DFT results

At the Boltzmann equation in r²SCAN+rVV10 level, trigonal MgSSeZn (P3m1) shows a Wigner coherence term as a fraction of the total lattice thermal conductivity at room temperature (r2SCAN, Boltzmann transport) of 0.44 %, an anisotropy factor κ_lat(max)/κ_lat(min) at room temperature from the BTE with the r2SCAN meta-GGA of 1.39, a lattice thermal conductivity along the least conductive direction at room temperature (BTE, r2SCAN) of 13.65 W m⁻¹ K⁻¹, a mean phonon Γ/ω at room temperature (r2SCAN BTE) of 1.02 % and a BTE-calculated mean phonon thermal conductivity κph at room temperature using the r²SCAN functional of 17.15 W m⁻¹ K⁻¹.

According to r²SCAN+rVV10, the (116) surface plane of chalcopyrite-type Sb2SnZn has a surface formation energy of 0.67 J/m².

According to perturbation theory (r²SCAN), monoclinic F5LiZn2 (C2/c) (temperature: 900, bands: hse06, carriers: electrons, doping: 19) has an electronic contribution to the dielectric constant as entered in AMSET of 2.3.

At the r²SCAN+rVV10 level, the (20-1) surface plane of monoclinic GaTe (C2/m) shows an IP of 5.17 eV. Experiment gives GaTe (C2/m) an ionisation energy of 4.95 eV.

According to r²SCAN+rVV10, tetragonal Ag2AsCuTe4 (I-42m) has a V/N of 29.3 Å3/atom.

According to DFT-PBEsol, tetragonal CCr2Si2Th (P4/mmm) has a V/N of 13.9 Å3/atom.

At the DFT (r2SCAN) level, the (10-1) surface plane of monoclinic C3Mo2Sm2 (C2/m) shows a surface formation energy of 1.82 J/m².

At the DFT (r2SCAN) level, the (061) surface plane of orthorhombic LuSi2 (Cmcm) shows a surface formation energy of 1.08 J/m².

According to a photodiode's simulation (drift-diffusion, with HSE06's gap and carriers and r²SCAN's spectrum), cubic CdS (F-43m) (remark: for evenly absorbed light, since the calculation absorbs none) has a photodiode 3 dB bandwidth of 2.09 GHz and a J_sat of 289.2 A/cm².

At the the Boltzmann equation for a metal (r²SCAN, scaled by Ziman's formula, with PBEsol's spin-orbit correction) level, tetragonal HfTe (P4/nmm) shows a ρph(77 K) from Ziman's formula (r2SCAN, with any SOC correction) of 22.74 uOhm cm.

At the r²SCAN+rVV10 level, tetragonal Cd4MgTe5 (I-4m2) shows a calculated bandgap energy of 1.47 eV.

At the r²SCAN+rVV10 level, tetragonal BiY2 (P4/nmm) shows a V/N of 29.4 Å3/atom.

At the r²SCANh level, orthorhombic BaO3Zn2 (Cmc21) shows an enthalpy of formation of -2.06 eV atom⁻¹.

According to DFT (r2SCAN), tetragonal BaNbO6SrZr (P4mm) has a net transport spin polarization along the majority-spin direction of 0.00 %, an ωp,min over all directions of 0.35 eV, a maximum directional plasma frequency ωp,max of 3.24 eV, a ρλ product of 37.8 10⁻¹⁶ Ω m², a ρ × λ (best axis) of 25.4 10⁻¹⁶ Ω m² and a Fermi velocity (RMS average) of 5.30 10⁵ m/s.

According to hybrid DFT (HSE06), monoclinic HgO4Te (P2/c) has a high-frequency dielectric constant of 3.67, a min ω_opt(Γ) of 49 1/cm and a highest Γ-point phonon frequency including LO–TO splitting of 836 1/cm.

According to DFT (r2SCAN), orthorhombic S3Sb4Te3 (Pmc21) has a calculated EP at the smallest direct gap of 0.26 eV.

According to r²SCAN+D4, orthorhombic HgO4S (Pmn21) has an enthalpy of formation of -1.17 eV atom⁻¹. In experiments on it, the formation enthalpy is -708 kJ/mol (298 K).

At the G₀W₀@r²SCAN level, tetragonal Pd4Pt5 (I4/mmm) shows a hot-electron lifetime at 2 eV (G0W0) of 6.0 fs, a λ_IMFP of electrons at an energy of 2 eV (G0W0) of 7.7 nm, a λ_IMFP of electrons at an energy of 5 eV (G0W0) of 3.02 nm, a τh at 2 eV (G₀W₀) of 2.1 fs and a hole IMFP at 2 eV (G0W0) of 1.0 nm.

At the DFT (r2SCAN) level, hexagonal MnSn (P6/mmm) shows a shear modulus of 48 GPa and a modulus of elasticity in tension of 116 GPa.

At the HSE06, on the structure from r²SCAN+U, of the electrons alone, at long wavelengths level, monoclinic FeO5SbSr (C2/c) shows a birefringence magnitude of 0.107 and a real part of the refractive index of 1.924.

At the DFT (r2SCAN) level, the (116) surface plane of tetragonal Ni2PrSn2 (I4/mmm) (spin-unpolarized) shows an E_vac − EF of 3.95 eV.

According to DFT (r2SCAN), the (0001) surface plane of hexagonal Ge3Si3Y10 (P-62m) has a surface formation energy of 1.19 J/m².

At the r²SCAN+rVV10 level, monoclinic AgGaMgSe3 (Cc) shows an enthalpy of formation of -0.80 eV atom⁻¹.

According to DFT (r2SCAN), orthorhombic Pd3ScSn (Pnma) has a calculated density of 9.50 g/cm3, an energy above the lowest-energy combination of other phases of 2 meV/atom, an E_coh per atom of 4.73 eV atom⁻¹ and a DOS at the Fermi level of 0.42 per eV per atom.

At the DFT (r2SCAN) level, the (001) surface of Ti3PdAl4 (P4/mmm) shows an E_vac − EF of 4.34 eV.

According to DFT (r2SCAN), Y2Sc2O (P4/mmm) has a total magnetic moment per atom of 0.00 Bohr magnetons per atom.

At the DFT (r2SCAN) level, orthorhombic In4LaPt (Cmcm) shows a calculated bandgap energy of 0.00 eV.

According to Ziman's formula (on r²SCAN's electron-phonon coupling, with PBEsol's spin-orbit correction), rhombohedral Hf6O (R-3) has a d ln ρe-ph/dT at room temperature (r2SCAN, SOC-corrected where applicable) of 0.351 % per K.

At the an optimally tuned hybrid (PBE-based, with a spin-orbit correction) level, triclinic Ge2Na4Te5 (P-1) shows an excess of the minimum direct energy gap over Eg as predicted by the optimally tuned hybrid of 0.06 eV.

According to r²SCAN+rVV10, the (001) surface plane of monoclinic AgCd2GaS2Se2 (Cm) has a surface formation energy of 0.44 J/m².

At the r²SCAN+rVV10 level, hexagonal Sb3Sn3Ti10 (P-62m) shows an enthalpy of formation of -0.50 eV atom⁻¹.

According to r²SCAN+rVV10, monoclinic AlCuSeTe (Cc) has a calculated density of 5.12 g/cm3, an energy above the lowest-energy combination of other phases of 15 meV/atom and an E_coh per atom of 3.82 eV atom⁻¹.